Computed values

HSE06 ΔSCF on r2SCAN+rVV10 geometries gives a surface N atom (bonded to 2 Al, and to C of the adsorbate; 0.1 Å above the adsorbate-free surface's top heavy atom) beside intact adsorbed Mo(CO)6 on bare AlN(10-10) (coverage 1.08 per nm²) (remark: its lab check passed, but had no case like this; a bond of the surface opens) an EB(N 1s) (adsorbate-free surface E_vac = 0, calibrated to one experimental line) of 401.49 eV and a N 1s binding energy shift relative to the substrate peak of 0.37 eV.

PBEsol ΔSCF on r2SCAN+rVV10 geometries gives an N atom (in C6H18N3Sn; bonded to 2 C and Sn; one of 3 alike) of the adsorbed product of the step O-H* + Sn(NMe2)4 → O-Sn(NMe2)3* + HNMe2 on dimerized Ge(100) (2×1) fully covered by OH/H pairs, one per dimer, with the OH groups in line along one side of the row (θ = 0.78 nm⁻²) (remark: its lab check passed, but had no case like this; the product may have lower forms) an EB(N 1s) (adsorbate-free surface E_vac = 0, calibrated to one experimental line) of 403.20 eV.

r2SCAN ΔSCF on r2SCAN+rVV10 geometries predicts that a surface N atom (bonded to 3 Ga, and to Si of the adsorbate; level with the adsorbate-free surface's top heavy atom) beside intact adsorbed SiF4 on bare (10-10) face of GaN (θ = 1.01 nm⁻²) (remark: its lab check passed, but had no case like this; partly dissociated, with a bond stretched by over 18%) has an EB(N 1s) (adsorbate-free surface E_vac = 0, calibrated to one experimental line) of 402.43 eV, a N 1s binding energy shift relative to the substrate peak of 0.65 eV, a N 1s core-level shift excluding final-state screening, relative to the same line of the substrate of 0.05 eV and a relaxation contribution to the N 1s chemical shift with respect to the substrate peak of 0.60 eV.

r2SCAN ΔSCF on r2SCAN+rVV10 geometries predicts that an N atom (bonded to 2 C and Si, and to Hf of the surface) of intact adsorbed SiMe3(NMe2) on pristine monoclinic HfO2(001) (θ = 0.95 nm⁻²) (remark: its lab check passed, but had no case like this; the surface is metastable, as it has a lower form; a bond of the surface opens) has an EB(N 1s) (adsorbate-free surface E_vac = 0, calibrated to one experimental line) of 405.02 eV.

PBEsol ΔSCF on r2SCAN+rVV10 geometries gives an N atom (in C6H18N3Ti; bonded to 2 C and Ti; one of 2 alike) of the adsorbed product of the step Ti(NMe2)4 → Ti(NMe2)3* + NMe2* on bare Cu(100) (coverage 0.99 per nm²) (remark: its lab check passed, but had no case like this; the product may have lower forms) a N 1s BE (vs. EF, one-point calibration to experiment) of 398.24 eV.

PBEsol ΔSCF on r2SCAN+rVV10 geometries gives an N atom (bonded to 2 C and Hf; one of 3 alike) of intact adsorbed Hf(NEtMe)4 on α-cristobalite SiO2(101) with 4.9 F per nm² (coverage 0.61 per nm²) (remark: its lab check passed, but had no case like this) an EB(N 1s) (adsorbate-free surface E_vac = 0, calibrated to one experimental line) of 403.51 eV.

RPBE ΔSCF on r2SCAN+rVV10 geometries gives a surface N atom (bonded to 5 Ti, and to C of the adsorbate; level with the adsorbate-free surface's top heavy atom) beside intact adsorbed CH2 on bare (100) face of TiN (θ = 0.86 nm⁻²) (remark: its lab check passed, but had no case like this) a N 1s BE (vs. EF, one-point calibration to experiment) of 397.91 eV and a N 1s binding energy shift relative to the substrate peak of 0.70 eV.